First-principles data

With GGA-PBEsol, we obtain for a (110)-oriented surface of Cr2In in I4/mmm, #139 (4.3 Å film) a surface energy σ of 1.55 J m⁻².

With MACE-MPA-0 (machine-learned potential), we obtain for a (0001)-oriented surface of trigonal Te in P3221, #154 (21.8 Å film) (remark: doubtful) a surface energy σ of 0.27 J m⁻².

With GGA-PBE, we obtain for a (001)-oriented surface of pyrite-type NiAs2 in Pa-3, #205 (11.6 Å film) a surface energy σ of 0.69 J m⁻².

With DFT-LDA, we obtain for the (001) surface of rock-salt HfC in Fm-3m (11.6 Å film) (remark: doubtful: it includes the strain energy of another functional's geometry) a surface energy σ of 2.13 J m⁻². When HfC (phase not stated) is measured, the mean surface energy is 1.825 J/m² (1773 K, multiphase equilibrium).

Calculations on a (010)-oriented surface of monoclinic Ga2Se3 (17.5 Å film) with GGA-PBE (remark: doubtful: it includes the strain energy of another functional's geometry) yield a surface energy σ of 0.34 J m⁻².

With r2SCAN+D3(BJ)-ATM, we obtain for the (100) surface of ZrHf3O8 in Cmmm (10.3 Å film) (remark: doubtful: it includes the strain energy of another functional's geometry) a surface energy σ of 1.47 J m⁻².

With GGA-PBE, we obtain for a (001)-oriented surface of MnS2 in Pa-3, #205 (8.2 Å film) (remark: doubtful: it includes the strain energy of another functional's geometry) a surface energy σ of 0.79 J m⁻².

With PW91, we obtain for a (100)-oriented surface of orthorhombic SrZrO3 in Pnma, #62 (11.6 Å film) (remark: doubtful: it includes the strain energy of another functional's geometry) a surface energy σ of 1.23 J m⁻².